[WC] LiHg2AlSe4 (I-4): volume = 25.9 Å^3/atom
[HSE06] AgSeO2F (P21/m): volume = 16.9 Å^3/atom
[MACE-MPA-0 (machine-learned potential)] Hf2Si3C5 (I-4m2): polycrystalline shear modulus in the Voigt-Reuss-Hill approximation = 46.18 GPa, isotropic Young's modulus in the Voigt–Reuss–Hill (VRH) scheme = 127.5 GPa, elastic tensor component C11 = 322.7 GPa, elastic tensor component C12 = 59.26 GPa, elastic tensor component C13 = 146.4 GPa, elastic tensor component C33 = 253.9 GPa
[HSE06] Ir2Cd2RbKCl12 (C2), +1% uniaxial strain along [100]: calculated direct band gap = 3.831 eV
[PET-OMat-S (machine-learned potential)] Fe2CoNi5 (Pmmm), +2.4% uniaxial strain along [001]: energy difference ΔE with respect to the unstrained lattice = 2.735 meV per atom, uniaxial normal stress (compression negative) = 3.430 GPa
[AM05] HgAu2GeS3Se (Cm) (remark: doubtful: the gap is so narrow that the bands may be inverted): effective mass of electrons = 0.33 m₀
[r²SCAN] SnV12As3 (Fm-3): volume = 13.6 Å^3/atom
[PET-OMAD-S (machine-learned potential)] ScSbTe (P4/nmm): elastic tensor component C44 = 26.46 GPa, Poisson's ratio (Hill) = 0.293, longitudinal sound velocity vl (polycrystalline) = 4.026 km s⁻¹, S-wave velocity of the polycrystalline material = 2.180 km s⁻¹, θD from the mean sound velocity = 249.2 K